DFT results

Calculations on HfTiMnPt (P4mm) with DFT-HSE06 yield a formation enthalpy of -0.36 eV atom⁻¹. Calculations on BaSrMg4Ag6 (P6/mmm) with DFT-PBEsol yield a formation enthalpy of -0.21 eV atom⁻¹. Calculations on NaKF2 (R-3m) with r²SCAN+D4+SOC yield a formation enthalpy of -2.62 eV atom⁻¹. Calculations on AuSc2O2 (I4/mmm) with OFR2 yield a formation enthalpy of -2.61 eV atom⁻¹. Calculations on Cr2MnMo3V6 (Cmmm) with SevenNet-0 (machine-learned potential) yield a formation enthalpy of -0.16 eV atom⁻¹. Calculations on H2GaBr5 (P1) with PET-OMat-S+D3(BJ) (machine-learned potential) yield a formation enthalpy of -0.76 eV atom⁻¹. Calculations on InZr3N (Pmmm) with mBEEF yield a formation enthalpy of -0.97 eV atom⁻¹. Calculations on VMgGe (P4/nmm) with DFT-HSE06 yield a formation enthalpy of -0.31 eV atom⁻¹. With DFT-PBEsol, we obtain for CdHgZn4S4Se2 (Cm) a formation enthalpy of -0.64 eV atom⁻¹. With DFT-HSE06, we obtain for VZrHf2N4 (Pmmm) a formation enthalpy of -1.71 eV atom⁻¹. Calculations on AgCu2InS4 (I-42m) with DFT (LDA) (remark: doubtful: it includes the strain energy of another functional's geometry) yield a formation enthalpy of -0.40 eV atom⁻¹. With DFT-r2SCAN, we obtain for Ni2SrSi2N (I4/mmm) a formation enthalpy of -0.83 eV atom⁻¹. Calculations on Cu2In2S3Te (C2) with DFT-r2SCAN yield a formation enthalpy of -0.56 eV atom⁻¹. Calculations on Cu2InBTe2Se2 (P1) with DFT-r2SCAN yield a formation enthalpy of -0.21 eV atom⁻¹. Calculations on InB4N5 (Imm2) with DFT-HSE06 yield a formation enthalpy of -0.59 eV atom⁻¹. Calculations on InCu2Mg (P4/mmm) with rev-vdW-DF2 yield a formation enthalpy of -0.04 eV atom⁻¹.